Calculated properties

Q: What does a mean-field microkinetic model on optB88-vdW//rev-vdW-DF2 (worse than guessing on published processes) give for thermal ALD of Ir on Ir(111) from Ir(C2H4)2Cp, then O2, then CH3OH (doses: 10 Pa for 2 s then 100 Pa for 10 s then 100 Pa for 10 s, with 5 s purges) (remark: this model missed its lab check; the model has no sink for the precursor's carbon, so any that stays limits growth; no growth of Ir; that may be false, as this functional puts deposition too far uphill; not yet steady)?
A: The net Ir growth per cycle at 200 °C is 0.0052 atoms/nm².

Task: estimate the DD-PBE0 on HSE06 geometries result for the Zn–Li complex (ZnAl–LiAl) in 2H-AlN (charge 0, spin 3/2, about Cs symmetry, nucleus: Zn with 4 N at 1.98 to 2.04 Å, part of the defect, 3.78 Å from the atom with the most spin).
Answer: zinc-67 nuclear quadrupole coupling constant (NQCC) 23.4 MHz and Voronoi spin population of the atom 0.040 electrons